DFT results

[r²SCAN+U, at 300 K with vibrations] Cd3MnO4 (space group I4/mmm): atomic volume at 300 K with phonon contributions (r2SCAN+U) = 12.76 Å³ per atom
[r²SCAN+U, at 300 K with vibrations] Fe2BeZnSi2O8 (space group R3): atomic volume at 300 K with phonon contributions (r2SCAN+U) = 11.74 Å³ per atom
[r²SCAN+U, at 300 K with vibrations] NbCr2Y4SbO14 (space group C2): atomic volume at 300 K with phonon contributions (r2SCAN+U) = 12.18 Å³ per atom
[r²SCAN+U, at 300 K with vibrations] Mn4CaO5 (space group I4/m): atomic volume at 300 K with phonon contributions (r2SCAN+U) = 11.67 Å³ per atom
[r²SCAN+U, at 300 K with vibrations] CaMn2O3 (space group P-3m1): atomic volume at 300 K with phonon contributions (r2SCAN+U) = 12.00 Å³ per atom
[r²SCAN+U, at 300 K with vibrations] PtTiO4 (space group Cmmm): atomic volume at 300 K with phonon contributions (r2SCAN+U) = 10.78 Å³ per atom